PBEsol+DMFT predicts that CaCoSb₂ (calcium cobalt antimonide) (No. 129) has a highest long-lived on-site d-electron moment in the paramagnetic (PM) phase of 0.389 Bohr magnetons, a largest instantaneous d-electron local moment of 1.393 Bohr magnetons and a quasiparticle mass enhancement of 1.538. PBEsol+DMFT gives Ti₃TaCN (No. 38) a highest long-lived on-site d-electron moment in the paramagnetic (PM) phase of 0.091 Bohr magnetons, a largest instantaneous d-electron local moment of 1.569 Bohr magnetons and a quasiparticle mass enhancement of 1.134. PBEsol+DMFT gives the Cr-Al compound Cr₄Al₁₁ (No. 2) (uniaxially strained by +2.4% along [100]) a highest long-lived on-site d-electron moment in the paramagnetic (PM) phase of 1.690 Bohr magnetons and a largest instantaneous d-electron local moment of 2.545 Bohr magnetons. PBEsol+DMFT predicts that Ba₂NiF₆ (barium nickel fluoride) (No. 164) has a highest long-lived on-site d-electron moment in the paramagnetic (PM) phase of 1.929 Bohr magnetons and a largest instantaneous d-electron local moment of 1.947 Bohr magnetons. PBEsol+DMFT gives Cu₆SnO₈ (copper tin oxide) (No. 225) a highest long-lived on-site d-electron moment in the paramagnetic (PM) phase of 0.812 Bohr magnetons and a largest instantaneous d-electron local moment of 0.927 Bohr magnetons. PBEsol+DMFT predicts that Mn7Ni (Pmmm) (+3% biaxial strain in the (001) plane) has a highest long-lived on-site d-electron moment in the paramagnetic (PM) phase of 1.074 Bohr magnetons, a largest instantaneous d-electron local moment of 2.321 Bohr magnetons and a quasiparticle mass enhancement of 2.220. PBEsol+DMFT predicts that Ti₄N₃SO (No. 8) (-0.8% biaxial strain parallel to (001)) has a highest long-lived on-site d-electron moment in the paramagnetic (PM) phase of 0.106 Bohr magnetons, a largest instantaneous d-electron local moment of 1.443 Bohr magnetons and a quasiparticle mass enhancement of 1.175. PBEsol+DMFT gives the Hf-Co-Pd-In compound HfCoPdIn (No. 215) a highest long-lived on-site d-electron moment in the paramagnetic (PM) phase of 0.647 Bohr magnetons, a largest instantaneous d-electron local moment of 1.504 Bohr magnetons and a quasiparticle mass enhancement of 1.904. PBEsol+DMFT predicts that alpha-Sr2VO4 (I4/mmm) (-0.5% biaxial strain in the (100) plane) has a highest long-lived on-site d-electron moment in the paramagnetic (PM) phase of 0.701 Bohr magnetons, a largest instantaneous d-electron local moment of 1.578 Bohr magnetons and a quasiparticle mass enhancement of 2.153. PBEsol+DMFT gives the Ru-Au compound RuAu₇ (No. 139) a highest long-lived on-site d-electron moment in the paramagnetic (PM) phase of 0.814 Bohr magnetons, a largest instantaneous d-electron local moment of 1.693 Bohr magnetons and a quasiparticle mass enhancement of 1.445. PBEsol+DMFT gives AgCuO₂ (silver copper oxide) (No. 14) a highest long-lived on-site d-electron moment in the paramagnetic (PM) phase of 0.092 Bohr magnetons, a largest instantaneous d-electron local moment of 0.802 Bohr magnetons and a quasiparticle mass enhancement of 1.113. PBEsol+DMFT predicts that CuIn₂PtO₆ (copper indium platinum oxide) (No. 146) (using the CuBi₂PtO₆ cell parameters) has a highest long-lived on-site d-electron moment in the paramagnetic (PM) phase of 0.946 Bohr magnetons and a largest instantaneous d-electron local moment of 0.984 Bohr magnetons. PBEsol+DMFT gives the Mn-Fe-Hf-Ga compound MnFeHfGa₂ (No. 119) (using the MnFeHfSi₂ cell parameters) a highest long-lived on-site d-electron moment in the paramagnetic (PM) phase of 2.164 Bohr magnetons and a largest instantaneous d-electron local moment of 2.731 Bohr magnetons. PBEsol+DMFT predicts that the Pd-Au compound Pd₃Au (No. 65) has a highest long-lived on-site d-electron moment in the paramagnetic (PM) phase of 0.119 Bohr magnetons, a largest instantaneous d-electron local moment of 0.701 Bohr magnetons and a quasiparticle mass enhancement of 1.203. PBEsol+DMFT predicts that LiAgCu4Ga2S8 (Amm2) (+1% biaxial strain in the (010) plane) has a highest long-lived on-site d-electron moment in the paramagnetic (PM) phase of 0.038 Bohr magnetons, a largest instantaneous d-electron local moment of 0.484 Bohr magnetons and a quasiparticle mass enhancement of 1.026. PBEsol+DMFT gives the Rh-Ni-Zn-Ga compound RhNiZnGa (No. 216) a highest long-lived on-site d-electron moment in the paramagnetic (PM) phase of 0.078 Bohr magnetons, a largest instantaneous d-electron local moment of 1.103 Bohr magnetons and a quasiparticle mass enhancement of 1.217.